Q: What does hybrid DFT (HSE06) give for TiMnRhGe in F-43m (+1.6% biaxial strain in the (001) plane)?
A: The volume is 13.3 Å3/atom.

Q: What does r2SCAN+D3(BJ)-ATM give for Nb$_2$RhSi$_2$ in P4/mbm?
A: The E$_f$ is -0.76 eV/atom.

Task: estimate the PBEsol+D3(BJ) result for Rb$_4$SnP$_2$ in R-3m (remark: doubtful: it includes the strain energy of another functional's geometry).
Answer: E$_f$ -0.12 eV/atom

Q: What does WC give for CrP$_2$ in P-6m2?
A: The arithmetic mean of the Voigt and Reuss shear moduli is 79.58 GPa, the isotropic Young's modulus in the Voigt–Reuss–Hill (VRH) scheme is 202.3 GPa, the elastic modulus C$_{11}$ is 188.5 GPa, the elastic modulus C$_{12}$ is 90.64 GPa, the elastic modulus C$_{13}$ is 97.21 GPa and the elastic modulus C$_{33}$ is 486.6 GPa.

Task: estimate the PET-OMAD-S (machine-learned potential) result for Sr$_2$InSi in Amm2.
Answer: volume 30.8 Å3/atom

Task: estimate the DFT (PBEsol) result for IrCu$_2$Al in F-43m.
Answer: E$_f$ -0.31 eV/atom

Task: estimate the G0W0+BSE result for ordered In$_{1.5}$Al$_{0.5}$O$_3$ in P-6m2.
Answer: refractive index n at 589 nm with electron-hole interaction 1.986

Q: What does DFT (r2SCAN) give for Pb2Cd2S3Te in Pm (+3% uniaxial strain along [010])?
A: The min. optical phonon freq. at Γ (imag. as negative) is 24.08 cm-1, the mean electronic dielectric constant ε$_∞$ is 7.723 and the directionally averaged long-wavelength refractive index is 2.779.